Computed values

In3SnBi(1 0 0) [C2/m, No. 12] (11.4 Å film) was studied in HSE12s+SOC (remark: doubtful: it includes the strain energy of another functional's geometry), where its surface energy σ equals 0.29 J/m^2. Within DFT-PBEsol, the (100) surface of Ba2Y2Ge2O [I4/mmm] (11.6 Å film) is found to have a surface energy σ of 1.03 J/m^2. Within EAM (force field), the (10-11) surface of 4H-Ag [P63/mmc] (11.4 Å film) is found to have a surface energy σ of 0.68 J/m^2. When Ag (Fm-3m) is measured, the mean surface energy is 1.086 J/m². Within DFT-HSE06, Sc4RhPd2Ga(10-10) [R-3m, No. 166] (5.3 Å film) (remark: doubtful: it includes the strain energy of another functional's geometry) is found to have a surface energy σ of 1.50 J/m^2. Within DFT-r2SCAN, the (11-20) surface of Mg4RhAu2Ag [R-3m] (4.5 Å film) is found to have a surface energy σ of 1.02 J/m^2. Within r2SCAN+rVV10, ScNiSi3(1 0 0) [Cmmm, No. 65] (5.7 Å film) is found to have a surface energy σ of 1.88 J/m^2. CdHg2S3(1 0 0) [Cmc21, No. 36] (12.4 Å film) was studied in PET-MAD-S 1.6 (machine-learned potential), where its surface energy σ equals 0.20 J/m^2. Within DFT (LDA), NbVMn2(1 1 0) [P4/mmm, No. 123] (8.3 Å film) (remark: doubtful: it includes the strain energy of another functional's geometry) is found to have a surface energy σ of 3.24 J/m^2.